{"compound": "CrPt9Ti2", "space_group": "#123", "system": "Mo-on-Cr substitution (MoCr), 1 in 4", "method": "r²SCAN+rVV10", "remark": "doubtful", "net μ_spin per cell [Bohr magnetons]": 11.76}
{"compound": "Ag3Au", "space_group": "#63", "method": "DFT-PBEsol", "mean atomic volume [Å³ per atom]": 16.7}
{"compound": "AlMoV2", "space_group": "#131", "method": "PET-OMat-S (machine-learned potential)", "bulk modulus B [GPa]": 169}
{"compound": "Y3TiFe8", "space_group": "Cm", "system": "Ni substituting for Fe (site 2 of 4), 1 in 24", "method": "DFT-r2SCAN", "remark": "doubtful", "a [Å]": 8.860, "unit-cell edge length b [Å]": 5.114, "cell length c [Å]": 8.883, "average of the 6 shortest interatomic distances from the doping site [Å]": 2.616, "relative change in volume per atom [%]": -0.034}
{"compound": "AuCu2Zn", "space_group": "I-4m2", "system": "(100) surface, 3.8 Å film", "method": "DFT-r2SCAN", "WF [eV]": 4.64}
{"compound": "Na3NbSe4", "space_group": "#217", "system": "(001) surface, 11.0 Å film", "method": "DFT-PBEsol", "surface formation energy [J m-2]": 0.23}
{"compound": "Hf3ZrS2Se6", "space_group": "Pm", "method": "rVV10", "lowest optical phonon frequency at Γ (imaginary shown as negative) [1/cm]": 36.71}
{"compound": "CoPt5", "space_group": "#189", "system": "(10-10) surface, 16.4 Å film", "method": "WC", "remark": "doubtful: it includes the strain energy of another functional's geometry", "surface formation energy [J m-2]": 2.41}
{"compound": "TaZn3", "space_group": "P4/mmm", "system": "Ga substituting for Zn (next to 4 Ta and 8 Zn), 1 in 24", "method": "r²SCAN+SOC", "D(E) averaged from about 0.4 eV below to about 0.4 eV above EF [states/eV per atom]": 0.259}
{"compound": "F3HLi4", "space_group": "#221", "method": "DFT-HSE06", "computed largest Eg near the Fermi energy [eV]": 8.594, "computed E_gap (HOMO-LUMO) [eV]": 8.594}
{"compound": "La3Ni2Ge2", "space_group": "Immm", "system": "(100) surface, 6.4 Å film", "method": "DFT-r2SCAN", "surface formation energy [J m-2]": 1.12}
{"compound": "ScHf2NbO8", "space_group": "I-4", "method": "DFT-r2SCAN", "a [Å]": 5.037, "cell length c [Å]": 10.39}
{"compound": "F8MgY2", "space_group": "#12", "system": "(001) surface, 12.9 Å film", "method": "DFT (LDA)", "ionization potential [eV]": 8.23}
{"compound": "AlC2Ta2Zr", "space_group": "#194", "system": "neutral Zr monovacancy (VZr), 48-atom cell, from the pure elements", "method": "SevenNet-0 (machine-learned potential)", "E_f [eV]": 5.02}
{"compound": "CoHO2", "space_group": "#166", "method": "DFT-r2SCAN", "formation enthalpy [eV atom⁻¹]": -1.25}
{"compound": "PdAuBi6", "space_group": "R-3", "system": "neutral Au vacancy, 32-atom cell", "method": "DFT-PBEsol", "D(E) averaged from about 0.4 eV below to about 0.4 eV above EF [states/eV per atom]": 0.505}